Calculated properties

According to r²SCAN+rVV10, the reaction BuSH → C4H8* + HS* + H* (in which further bonds part too; BuSH = butanethiol) on bare CoSi2(111), ending in a Si-Co-Si trilayer (1.10 nm² cell) (remark: a structure isn't fully relaxed) has a Bader charge of the reacting Co atom at the transition state of -0.74 e, a Bader charge of the reacting Si atom at the transition state of 0.85 e, a Bader charge of the reacting C atom at the transition state of -0.04 e and a Bader charge of the reacting S atom at the transition state of -0.51 e.
At the r²SCAN+rVV10 level, the reaction [C2H5O]* + Hf(NMe2)4 → NMe2* + [C2H5O]Hf(NMe2)3 (Hf(NMe2)4 = tetrakis(dimethylamido)hafnium) at a full inhibitor layer of ethanol (bound by EtOH → C2H5O* + ½ H2; 5.4 per nm²), less one molecule per cell, on bare Co(0001) slab (1.47 nm² cell) (remark: an unconfirmed saddle; the reference layer relaxed to a lower form) shows a Bader charge of the reacting Co atom at the transition state of 0.15 e, a Bader charge of the reacting O atom at the transition state of -1.16 e, a Bader charge of the reacting Hf atom at the transition state of 2.41 e and a Bader charge of the reacting N atom at the transition state of -1.19 e.
At the r²SCAN+rVV10 level, the reaction CoCp(CO)2 → Co(C5H5)(CO)* + CO* (CoCp(CO)2 = dicarbonyl(cyclopentadienyl)cobalt) at a full inhibitor layer of aniline (bound by aniline → C6H6N* + ½ H2; 1.9 per nm²), less one molecule per cell, on bare Ru(0001) slab (1.57 nm² cell) shows a Bader charge of the reacting Co atom at the transition state of 0.57 e and a Bader charge of the reacting C atom at the transition state of 0.73 e.